DFT results

TaSi (P63/mmc), at 1.5 GPa / r²SCAN (remark: without LO-TO splitting) / top zone-centre optical mode: 471 cm-1